Simulation summary

When monoclinic ZrTiSe$_4$ (P2/m) is calculated with r²SCAN+rVV10, the density of states within about 0.4 eV of the Fermi energy is 0.180 states/eV per atom.

We ran HSE on the (001) surface of IrRh8 (I4/mmm) (3.8 Å film) and found that its density of states within about 0.2 eV of the Fermi energy is 1.271 states/eV per atom.

When a neutral K interstitial in KTiF2Cl2 (P4/mmm) (24-atom cell, from the pure elements) is calculated with SevenNet-0 (machine-learned potential), the energy of formation is -1.00 eV.

We ran GGA-PBEsol on a (110)-oriented surface of monoclinic CoPt$_2$Ni$_4$ (C2/m) (10.0 Å slab) and found that its electron work function is 4.77 eV.

We ran DFT-LDA on tetragonal NaCd$_2$InS$_4$ (I$\bar{4}$2m) and found that its electron effective mass is 0.16 m0.

When orthorhombic YSc$_2$N$_3$ (Cmcm) is calculated with HSE, the lattice parameter a is 11.43 Å, the b lattice parameter is 6.567 Å and the lattice parameter c is 4.650 Å.

We ran HSE on a (11$\bar{2}$0)-oriented surface of rhombohedral Al$_4$NP$_3$ (R3m) (9.2 Å slab) and found that its computed band-gap energy is 1.79 eV.

We ran MACE-MPA-0 (machine-learned potential) on a vanadium-for-Ta substitution in trigonal Hf$_2$Ta$_2$CN$_3$ (P$\bar{3}$m1) (1 in every 8 substituted) and found that its energy of substitution is 0.54 eV.

When a neutral Sn-on-S antisite (site 5 of 9) in triclinic Sn$_8$Ge$_2$S$_9$Se (P1) (40 atoms per supercell, pure elements as reference) is calculated with HSE (remark: doubtful: it includes the strain energy of another functional's geometry), the energy of formation is 2.03 eV.

When an ultrathin sheet of rhombohedral Nb$_2$Mo$_2$O$_{11}$ (R$\bar{3}$m) (number of layers: 1) is calculated with HSE12, the ionization potential (IP) is 10.15 eV.

We ran HSEsol on a (001)-oriented surface of orthorhombic ZnO (Pnma) (5.2 Å slab) and found that its computed band-gap energy is 3.12 eV. Experiment gives bulk ZnO (P63mc) a band gap of 3.37 eV (300 K).

When a Sn-for-Al substitution in tetragonal Fe$_4$AlSi$_3$ (P4/mmm) (1 in every 4 substituted) is calculated with r²SCAN+SOC, the density of states within about 0.4 eV of the Fermi energy is 0.254 states/eV per atom.

When a (11$\bar{2}$0)-oriented surface of hexagonal LiBC (P6$_3$/mmc) (4.1 Å slab) is calculated with GGA-PBEsol, the computed minimum direct band gap is 0.779 eV.

We ran GGA-PBEsol on orthorhombic Ba$_2$MgAs$_2$ (Cmc2$_1$) and found that its Hill-averaged shear modulus G$_H$ is 22.41 GPa, its VRH-averaged elastic modulus E is 56.11 GPa, its Poisson's ratio (Voigt–Reuss–Hill average) is 0.252, its speed of sound (longitudinal, polycrystalline) is 3.782 km/s and its S-wave velocity of the polycrystalline material is 2.178 km/s.

We ran HSE on a neutral Zn vacancy (6-fold site) in LaTi2Zn9 (C2/m) (36-atom cell, from the pure elements) (remark: doubtful: it includes the strain energy of another functional's geometry) and found that its energy of formation is 1.18 eV.

When a (010)-oriented surface of orthorhombic BaAg$_2$VS$_4$ (I222) (10.5 Å slab) is calculated with GGA-PBEsol, the average nearest-neighbor distance ⟨d$_{NN}$⟩ is 2.380 Å, the geometric slab thickness excluding atomic radii is 10.19 Å and the minimum distance between any two atoms is 2.171 Å.

We ran HSE on monoclinic NiAg$_3$Cu$_2$Al$_8$ (Pm) and found that its computed band-gap energy is 0.00 eV.

We ran GGA-PBEsol on rhombohedral Hg$_2$Zn$_3$Se$_3$Te$_2$ (R3m) (remark: without LO-TO splitting) and found that its highest-frequency Γ mode without LO–TO splitting is 217 1/cm.

We ran GGA-PBEsol on a Si-for-Zn substitution in ZnGeO$_3$ ilmenite (1 in every 8 substituted) and found that its energy of substitution is 1.88 eV.

We ran GGA-PBEsol on orthorhombic K$_2$PdTe$_2$ (Immm) and found that its cell volume per atom is 31.8 Å³ per atom.

We ran DFT-LDA on monoclinic VWAs$_8$ (C2) (remark: doubtful: it includes the strain energy of another functional's geometry) and found that its alloy formation enthalpy from the C2/c parent compounds WAs$_4$ and VAs$_4$ is -5.515 meV per atom.

We ran GGA-PBEsol on a Sn-for-In substitution in cubic Pt$_7$In (Fm$\bar{3}$m) (1 in every 4 substituted) and found that its density of states within about 0.4 eV of the Fermi energy is 1.018 states/eV per atom.

We ran HISS on hexagonal TaW$_4$N$_5$ (P$\bar{6}$m2) and found that its density of states within about 0.4 eV of the Fermi energy is 0.369 states/eV per atom.

We ran HSE on a neutral Mg vacancy defect (10-fold site) in triclinic Mg$_{10}$LaPd$_2$ (P$\bar{1}$) (26 atoms per supercell, pure elements as reference) (remark: doubtful: it includes the strain energy of another functional's geometry) and found that its energy of formation is 0.89 eV.